Computed values

r²SCAN predicts that rhombohedral CMg$_{4}$Sc$_{2}$ (R-3m, No. 166) has an area-weighted mean surface energy from the Wulff construction of 0.83 J m⁻², a flatness of the equilibrium crystal shape of 1.24, a Wulff shape elongation of 1 and a formation energy at a particle size of 5 nm of -0.098 eV atom⁻¹.